Simulation summary

Compound & Symmetry & Method & Energy of mixing from Ca3MoO6 and Ca3WO6 in the R-3 structure [meV/atom] \\
\hline
Ca6MoWO12 & R-3 & hybrid DFT (HSE06) & 1.203 \\